DFT results

a-InGaZnO4 (cooling rate 270 K/ps), O atom (bonded to 1 In and 2 Zn; 3.54 Å from the defect) at interstitial H (charge -1; as a hydroxyl; nearest metals Zn at 2.5 Å, Ga at 2.6 Å, Zn at 2.6 Å, Ga at 2.8 Å and In at 2.8 Å) by r²SCAN (remark: not checked against measurements; a learned potential made the glass; it may ionize in a larger cell; metals trap two of the electrons, and in HSE06 such forms are almost never as stable as charge +1; without the cell's charged background, about 0.2 eV higher per unit of positive charge; with the core hole its sign may differ) → initial-state O 1s binding-energy shift (relative to its element's mean in the defect-free film) -0.42 eV, initial-state O 1s binding-energy shift (relative to the same atom without the defect) 0.11 eV
structurally rearranged OH-functionalized amorphous SiO2 that has adsorbed 5.5 HCl molecules per square nanometer, in-plane supercell area: 1.45 nm2 by r2SCAN+rVV10 (remark: a rebuilt layer, which a real surface needn't reach; one patch of a glass that a learned potential made) → mean Bader charge (added Cl bonded to 1 Si) -0.78 e, mean Cl-Si bond length (added Cl bonded to 1 Si) 2.023 Å